Compound  System  Functional  Remark  Molecular adsorption energy (negative if bound) [eV]
bare W(110) surface  NH3 adsorbed on a full inhibitor layer of acetylacetone (enol) (bound by Hacac → C5H7O2* + ½ H2; 2.7 per nm²), simulation cell cross-section 1.48 nm²  rev-vdW-DF2//r2SCAN+rVV10  r2SCAN+rVV10 missed its lab check on layers' densities and losses  -0.36
a-Al2O3 with a surface OH coverage of 7.2 per nm²  MoO2Cl2 adsorbed on a full inhibitor layer of butyltrihydroxysilane (bound by Si(nBu)(OH)3 + OH* → SiC4H11O3* + H2O; 3.6 per nm²), less one molecule per cell,, simulation cell cross-section 1.11 nm²  ωB97M-V//r2SCAN+rVV10  not checked against measurements; one patch of a glass that a learned potential made; the reference layer relaxed to a lower form; the slab has a lower form  -0.94
clean TiN(100)  tetrakis(dimethylamido)molybdenum adsorbed on a full inhibitor layer of aniline (bound by aniline → C6H6N* + ½ H2; 4.5 per nm²), simulation cell cross-section 1.78 nm²  rev-vdW-DF2//r2SCAN+rVV10  not checked against measurements; its electronic state is in doubt  -0.62
bare Ru(0001) surface  MoCl5 adsorbed on a full inhibitor layer of (dimethylamino)trimethylsilane (bound by SiMe3(NMe2) → SiC5H14N* + ½ H2; 1.9 per nm²), less one molecule per cell,, simulation cell cross-section 1.57 nm²  r2SCAN+rVV10  not checked against measurements  -6.14
a-Si3N4 with 4.3 NH2/nm² and 4.3 NH/nm²  MoCl5 adsorbed on a full inhibitor layer of 1,2,4-triazole (bound by triazole + NH2* → C2H2N3* + NH3; 3.4 per nm²), simulation cell cross-section 1.16 nm²  optB88-vdW//r2SCAN+rVV10  not checked against measurements; one patch of a glass that a learned potential made; the slab has a lower form  -1.57
a-SiO2 with a surface OH coverage of 4.1 per nm²  tricarbonyl(1,3-cyclohexadiene)ruthenium adsorbed on a full inhibitor layer of acetic acid (bound by AcOH + OH* → C2H3O2* + H2O; 3.4 per nm²), less one molecule per cell,, simulation cell cross-section 1.45 nm²  r2SCAN+rVV10  not checked against measurements; one patch of a glass that a learned potential made; the slab has a lower form  -0.70
bare Mo(110) surface  MoO2Cl2 adsorbed on a full inhibitor layer of ethanethiol (bound by EtSH → C2H5S* + ½ H2; 5.9 per nm²), less one molecule per cell,, simulation cell cross-section 1.54 nm²  r2SCAN+rVV10  not checked against measurements; it binds more strongly between the inhibitors; the adsorbed precursor is ionized, so this holds only at about one per cell  -1.25
a-HfO2 with a surface OH coverage of 6.7 per nm²  HfI4 adsorbed on a full inhibitor layer of butylphosphonic acid (bound by BuPO3H2 + OH* → PC4H10O3* + H2O; 3.3 per nm²), simulation cell cross-section 1.19 nm²  r2SCAN+rVV10  not checked against measurements; one patch of a glass that a learned potential made  -0.61